Task: estimate the r2SCAN result for a neutral Na vacancy (site 1 of 2) in Na3LiI4 [Cmmm] (32-atom cell, from the pure elements).
Answer: formation energy E_f 3.9 eV

Task: estimate the r2SCAN result for a neutral arsenic vacancy defect (site 3 of 3) in In5Ga2P4As3 [Cm] (42-atom host supercell, chemical potentials taken from the elemental phases) (remark: doubtful).
Answer: formation energy E_f 2.5 eV